Computed values

When substitutional N on the O site (N_O) (site 3 of 6) in CsAuI4O12 (#5) (2.78% N-doped) is calculated with r2SCAN, the total magnetization of the cell is 1 μB and the maximum local spin moment is 0.720 μB.
We ran HSE06 on Au3TaSe4 (P-43m) and found that its shear modulus (VRH average) is 16.73 GPa, its isotropic Young's modulus in the Voigt–Reuss–Hill (VRH) scheme is 42.57 GPa, its stiffness matrix element C11 is 61.09 GPa, its stiffness matrix element C12 is 16.14 GPa, its stiffness matrix element C44 is 13.71 GPa and its Poisson's ratio (Voigt–Reuss–Hill average) is 0.272.
We ran sX-LDA on PbCd2STe2(11-20) surface (#156) (film thickness 4.7 Å) and found that its E_vac − E_CBM is 3.33 eV.
When substitutional Re on the Al site (Re_Al) in NiAs-type aluminum monophosphide (#194) (sublattice concentration 1/24) is calculated with r2SCAN, the D(E) averaged from about 0.4 eV below to about 0.4 eV above E_F is 0.206 states/eV per atom.
We ran PBEsol on La3Al3Ga2SnO14 (#150) (remark: doubtful) and found that its harmonic mean of the directional hole effective masses is 3.114 m_e.
We ran r2SCAN on C54-titanium disilicide(110) surface (film thickness 4.1 Å) and found that its average nearest-neighbor distance is 2.432 angstrom, its slab thickness between the outermost nuclei is 3.016 angstrom and its minimum atomic pair distance r_min is 2.406 angstrom.
When a neutral missing Ge atom (v_Ge) (site 2 of 4) in Ge4SSe3 (#7) (relative to the pure elements, supercell of 32 atoms) is calculated with rVV10, the E_form is 1.53 eV.
When the (100) surface of Pd6CuAl2 (Fmmm) (8.0 Å film) is calculated with HSE06, the calculated bandgap is 0.00 eV.
We ran r2SCAN on CaPd2SiP (#107) and found that its incompressibility is 121 GPa.
When Zn substituting for Si (6-fold site) in Zr2Ni12Si7 (P-3) (1 in 14) is calculated with r2SCAN (remark: doubtful: the average over energy may be far from the value at the Fermi level itself, and can even change the other way), the D(E) averaged from about 0.4 eV below to about 0.4 eV above E_F is 0.498 states/eV per atom.
When a (110) surface slab of La-Y-Ag-Cu compound LaYAgCu (around 8 angstroms thick, outermost silver swapped out for cadmium) is calculated with r2SCAN (remark: doubtful), the D(E) averaged from about 0.2 eV below to about 0.2 eV above E_F is 0.907 states/eV per atom.
When the (100) surface plane of Pd-In compound Pd3In (#59) (film thickness 4.6 Å) is calculated with r2SCAN+SOC, the D(E) averaged from about 0.2 eV below to about 0.2 eV above E_F is 0.543 states/eV per atom.
We ran r2SCAN on the Sr-Zn-Sn compound Sr3Zn2Sn4 (#12) and found that its D(E) averaged from about 0.4 eV below to about 0.4 eV above E_F is 0.234 states/eV per atom.
When the (001) surface plane of TiGe (titanium germanide) (#63) (film thickness 5.5 Å) is calculated with MACE-MPA-0 (machine-learned potential), the surface formation energy is 1.54 J m⁻².
When a neutral Se vacancy (next to 4 Pb and 2 Sn) in PbSnSe2 (P-1) (32-atom cell, from the pure elements) is calculated with HSE06 (remark: doubtful), the E_form is 2.36 eV.
When a neutral Au-on-Nb antisite defect (Au_Nb) (site 2 of 7) in Nb-Au compound Nb13Au3 (#38) (32 atoms/cell) is calculated with HSE06, the D(E) averaged from about 0.4 eV below to about 0.4 eV above E_F is 0.658 states/eV per atom.
When the Ba-Ni-Ga compound BaNiGa2 (#166) is calculated with r2SCAN+SOC, the volume per atom is 22.6 A^3/atom.
We ran LDA on the (010) surface of Y3Au2Ge4 (C2/m) (4.4 Å film) and found that its work function Φ is 4.19 eV.
We ran LAK on Ge2Si5 (#12) (remark: doubtful: it includes the strain energy of another functional's geometry) and found that its enthalpy of formation is 0.03 eV atom⁻¹.
When the (010) surface plane of La-Ir-Ga compound La5IrGa2 (#55) (film thickness 18.1 Å) is calculated with PBEsol, the D(E) averaged from about 0.2 eV below to about 0.2 eV above E_F is 1.131 states/eV per atom.
When a neutral missing Si atom (v_Si) (next to 1 Mo, 5 Si and 4 W) in TaWMoSi6 (tantalum tungsten molybdenum silicide) (#107) (relative to the pure elements, supercell of 36 atoms) is calculated with r2SCAN-L (remark: doubtful: it includes the strain energy of another functional's geometry), the E_form is 2.41 eV.
When the (110) surface plane of Cu-Zn-Bi compound CuZnBi (#216) (film thickness 6.6 Å) is calculated with BEEF-vdW, the work function Φ is 4.49 eV.
We ran r2SCAN on NiPt3Si8 (nickel platinum silicide) (#221) and found that its enthalpy of formation is -0.39 eV atom⁻¹.
When the Au-In compound Au6In (#148) is calculated with PBEsol, the calculated bandgap is 0.00 eV.
When Cu2In2S3Te (#5) is calculated with PBEsol, the shear modulus (VRH average) is 24.49 GPa, the isotropic Young's modulus in the Voigt–Reuss–Hill (VRH) scheme is 65.60 GPa and the Poisson's ratio (Voigt–Reuss–Hill average) is 0.340.
We ran AM05 on substitutional Pt on the Ge site (Pt_Ge) in germanium disulphide (#122) (sublattice concentration 1/10) (remark: doubtful) and found that its calculated largest spacing between adjacent energy levels near the Fermi level is 0.778 eV. In the lab, undoped GeS2 (amorphous) shows an optical gap of 3.2 eV (298 K, approximate).
We ran r2SCAN on the (10-10) surface plane of Ca-Pd-Ni-Ga compound CaPd2NiGa4 (#166) (film thickness 6.0 Å) and found that its work function Φ is 4.16 eV.
We ran optB88-vdW on the (11-20) surface plane of Mg2CdZnTe4 (magnesium cadmium zinc telluride) (#160) (film thickness 6.7 Å) and found that its ionisation energy is 5.59 eV.
When AgBrCl (#11) is calculated with r2SCAN+D3(BJ), the D(E) averaged from about 0.2 eV below to about 0.2 eV above E_F is 0.731 states/eV per atom.
When substitutional Pb on the Ge site (Pb_Ge) (site 1 of 2) in Ge3Te4 (#166) (sublattice concentration 1/12) is calculated with LDA, the D(E) averaged from about 0.4 eV below to about 0.4 eV above E_F is 0.551 states/eV per atom.
When a neutral missing Pd atom (v_Pd) (site 2 of 3) in La2Pd4NiSb3 (lanthanum palladium nickel antimonide) (#115) (30 atoms/cell) is calculated with optB88-vdW, the D(E) averaged from about 0.4 eV below to about 0.4 eV above E_F is 0.858 states/eV per atom.
When La2Sc4As2S (#8) is calculated with SevenNet-l3i5 (machine-learned potential), the shear modulus (VRH average) is 23.96 GPa, the isotropic Young's modulus in the Voigt–Reuss–Hill (VRH) scheme is 63.63 GPa, the highest zone-center phonon frequency of the computed cell is 309.9 cm-1, the energy relative to the composition-weighted average of Sc6As2S and La6As2S in their C2/m forms is 64.11 meV/atom, the Poisson's ratio (Voigt–Reuss–Hill average) is 0.328 and the polycrystalline longitudinal elastic wave velocity v_l is 4.375 km s⁻¹.